Na2LaHgF8 (P-1, #2) by r2SCAN => 2p-projected electron count per F site in the occupied bands 5.6, normalized first moment of the occupied F 2p projected density of states about the VBM -1.72 eV
YFe2Al (Pmma, #51) by r2SCAN => volume-normalised absorption cross-section of a small spherical particle in water over 400–700 nm 15 μm²/μm³, volume-normalised absorption cross-section of a small spherical particle in water over 700–1350 nm 5.5 μm²/μm³
BaSr2MnBr8 (P2/m, #10) by r2SCAN+U+rVV10 => saturation magnetisation μ_0M_s 0.14 T
nickel(II) sulfide (NiS) (P63/m, #176) by r2SCAN => 450 nm reflectance 55 %, 550 nm reflectance 61 %, 633 nm reflectance 60 %, 650 nm reflectance 59 %
C14H13N3O4S (P-1, #2) by r2SCAN+rVV10 => energy separation between the two highest valence bands 0.09 eV
C2H6MgO6 (Pbca) by r2SCAN+rVV10 shifted to the HSE06 gap => long-wavelength refractive index 1.53, ε_inf 2.35, refractive index at 589 nm 1.55, long-wavelength birefringence 0.133, birefringence at a wavelength of 589 nm 0.140, Abbe no. 66
BiMnGeO5 (C2/c, #15) by r2SCAN+U => formation energy per atom -1.8 eV/atom
C40 VGe2 (P6422) by r2SCAN => principal EFG component Vzz at the V site -1.10 ×10²¹ V/m², EFG asymmetry parameter η at the V site 0.70, V NQCC (absolute value) 1.38 MHz, position of the highest-frequency peak in the vanadium NQR spectrum 0.280 MHz, principal EFG component Vzz at the Ge site -6.92 ×10²¹ V/m², EFG asymmetry parameter η at the Ge site 0.60
C10H15AuClOP (P-1, #2) by r2SCAN+rVV10 => hole effective mass along the c axis 1.2 m_e, hole effective mass mh* at 3° from the (100) normal 29 m_e
Y2Pt9Sn (P4/mmm) by r2SCAN => (ρλ)_max (worst transport axis) 21.6 ×10⁻¹⁶ Ω m²
La(SeO3)2 (C2/c, #15) by r2SCAN => 5d-projected electron count per La site in the occupied bands 1.0, mean energy of the filled lanthanum 5d states measured from the Fermi level -3.43 eV, 4f-projected electron count per La site in the occupied bands 0.2, mean energy of the filled lanthanum 4f states measured from the Fermi level -2.21 eV, 4p-projected electron count per Se site in the occupied bands 2.0, mean energy of the filled selenium 4p states measured from the Fermi level -4.98 eV
Pb4SeCl6 (Cm, #8) by r2SCAN+rVV10 => normalized first moment of the occupied Cl 3p projected density of states about the VBM -2.64 eV
Ca2NiRhN2 (Pmmm, #47) by r2SCAN => principal EFG component Vzz at the Ca site 1.99 ×10²¹ V/m², EFG asymmetry parameter η at the Ca site 0.59, Ca NQCC (absolute value) 1.96 MHz, position of the highest-frequency peak in the calcium NQR spectrum 0.406 MHz, principal EFG component Vzz at the Ni site -2.37 ×10²¹ V/m², EFG asymmetry parameter η at the Ni site 0.28
gallium bismuthide (GaBi) (P4/nmm, #129) by r2SCAN+rVV10 => nearest-neighbour Ga–Ga distance 2.67 Å, shortest Ga–Bi bond length 2.74 Å
Ba2GaTaO6 (Fm-3m) by r2SCAN => energy separation between the two highest valence bands 0.00 eV
FePO4·2H2O (P21/c) by r2SCAN+U => density-of-states mass of conduction electrons 14 m_e, conduction-band effective DOS at room temperature 1.4e+21 cm^-3, energy distance to the next-lowest conduction band with the same spin orientation 0.01 eV, hole eff. mass 5.5 m_e, hole density-of-states effective mass 5.5 m_e, NV (300 K) 3.2e+20 cm^-3
RbAgPuCl6 (P-31c, #163) by r2SCAN+U => Pu spin moment magnitude (with SOC) 3.70 μ_B, net spin magnetisation including spin-orbit coupling 3.85 μB per formula unit
FeCu2 (I4/mmm) by r2SCAN => nearest-neighbour Cu–Cu distance 2.52 Å, nearest-neighbour Fe–Fe distance 2.52 Å
Y2RhAu (P4/mmm, #123) by r2SCAN => formation energy per atom -0.9 eV/atom
CaMg4Pd (Pmma, #51) by r2SCAN => shortest Mg–Pd bond length 2.67 Å, shortest Ca–Pd bond length 3.02 Å
Ca2InCl5 (Cmcm, #63) by r2SCAN + SOC => valence-band spin splitting Δv 0.00 meV, valence-band spin-splitting coefficient α 0.00 eV Å, spin-orbit-induced spin splitting in the conduction band 0.00 meV, CB spin-splitting coefficient α 0.00 eV Å
VB3 (C2/m, #12) by r2SCAN => C44 284 GPa, C55 277 GPa, C66 283 GPa, C15 -84.8 GPa, C25 27.9 GPa, C35 -60.1 GPa
Zr2Ni2IrPtAl2 (P-4m2, #115) by r2SCAN => mean atoms-in-molecules (AIM) basin volume for Zr 12.3 Å³, mean atoms-in-molecules (AIM) basin volume for Ni 15.1 Å³, mean atoms-in-molecules (AIM) basin volume for Ir 26.6 Å³, mean atoms-in-molecules (AIM) basin volume for Pt 25.8 Å³, mean atoms-in-molecules (AIM) basin volume for Al 7.8 Å³
Sc4Pd2Pt (R-3m, #166) by r2SCAN => absorptive part of the interband relative permittivity at 0.5 eV 48, absorptive part of the interband relative permittivity at 0.75 eV 59, absorptive part of the interband relative permittivity at 1 eV 46, absorptive part of the interband relative permittivity at 1.25 eV 27, absorptive part of the interband relative permittivity at 1.5 eV 18, absorptive part of the interband relative permittivity at 2 eV 12